Task: estimate the r2SCAN-D4//ωB97X-D3(BJ) result for the gas-phase dissociative electron attachment e⁻ + SnMe3(NSi2H6) → SnMe3⁻ + NSi2H6 (remark: not checked against measurements).
Answer: thermochemical onset at 0 K 1.96 eV

Q: What does DD-r2SCAN give for a Mn_Hf center in monoclinic hafnium oxide (lowest formation energy configuration for each q) (remark: the supercell may bias an open shell's anisotropy; not checked against measurements)?
A: The change in formation energy per unit tensile biaxial strain in the (001) plane for charge state -1 with the Fermi level at the valence band maximum is 27 meV/% and the strain derivative of the defect formation energy under uniaxial tension along [100], charge state -1, Fermi level at the VBM is -39 meV/%.

Task: estimate the DFT-r2SCAN result for GaAs (F-43m) with Ge on 3.7% of the As sites (8.1×10²⁰ cm⁻³) (periodic array of neutral dopants, at the undoped r2SCAN lattice, no spin-orbit coupling) (remark: not checked against measurements).
Answer: depth of the Fermi level below the VBM (pristine host, same hole density, compensating jellium) 0.251 eV

Task: estimate the LAK on r2SCAN geometries result for an O atom (bonded to 2 Ga and 1 Zn at 1.83 to 1.96 Å) in low-density amorphous InGaZnO₄ (5.24 g/cm³) (non-defective cell, melt-quench realization 7) (remark: such values missed their lab check; a learned potential made the glass).
Answer: ¹⁷O quadrupolar coupling constant C_Q 4.59 MHz

Q: What does transition-state theory on HSE06-D3(BJ)//r2SCAN+rVV10 give for the reaction Mo(C6H6)* + H2 → Mo(H2)* + C6H6 (with the co-reactant's H-H bond parted) on amorphous Si3N4 with 4.3 NH2 and 4.3 NH per nm², carrying the product of Mo(C6H6)2 → Mo(C6H6)* + C6H6 (1.16 nm² periodic slab, gas held at 10 Pa) (remark: not checked against measurements; a higher saddle may lie on the way; a lower path may exist; a structure isn't fully relaxed; includes a rearrangement of the surface; its edge-sharing tetrahedra may be unusually reactive; its electronic state is in doubt; one patch of a glass that a learned potential made; the adsorbed molecule has a nearly broken bond; the precursor's own reaction is doubtful; the products lie above the transition state; the saddle may be that of another motion; the slab has a lower form; with estimated vibrations)?
A: The base-10 logarithm of the unimolecular rate constant from the adsorbed state in s⁻¹ at 250 °C is -8.1.

Q: What does DFT (LDA) give for Si-substituted Pca2₁ ZrO₂, 6.25% of cation sites (in-plane cell vectors of the polar phase's (001) plane scaled by +1% biaxial strain, own orientation of lowest energy, one special quasi-random Zr₃₀Si₂O₆₄ cell) (remark: not checked against measurements; the best-oriented polar phase is strongly distorted)?
A: The pseudocubic short-axis length is 4.969 Å, the pseudocubic lattice parameter bpc, with apc ≤ bpc ≤ cpc is 5.054 Å and the longest pseudocubic lattice parameter is 5.289 Å.

Task: estimate the PBEsol ΔSCF on r2SCAN+rVV10 geometries result for a surface Ni atom (bonded to 6 Al and 4 Ni, and to P of the adsorbate; 0.1 Å above the adsorbate-free surface's top heavy atom) beside intact adsorbed PCl3 on clean (110)-oriented NiAl surface (surface coverage 1.08 nm⁻²) (remark: its lab check passed, but had no case like this; at best metastable, as a reacted form is lower).
Answer: Ni 2p3/2 core-level binding energy (CLBE, Fermi-level reference, aligned to one measured peak) 853.27 eV and Ni 2p3/2 BE shift from the substrate signal 0.40 eV

Task: estimate the r2SCAN+rVV10 result for the reaction C5H7O2* + H2O → Hacac + OH* at a full inhibitor layer of acetylacetone (enol) (bound by Hacac + OH* → C5H7O2* + H2O; 2.8 per nm²) on Cu₂O(100) model of the Cu native oxide, with 5.6 bridging OH sites per nm² (slab cell with a surface area of 1.43 nm²) (remark: the saddle covers only part of the step; the top comes before the co-reactant splits).
Answer: H–O separation at the saddle point for the bond that forms 1.46 Å, O–Cu separation at the saddle point for the bond that forms 1.86 Å, dTS(O–H) of the bond cleaved in the reaction 1.03 Å, smallest of the 3 scissile oxygen–copper bond distances at the transition state 2.01 Å, longest oxygen–copper distance in the transition state among the 3 such bonds broken in the reaction 3.73 Å and minimum possible magnitude of the transition state's imaginary frequency 37 cm^-1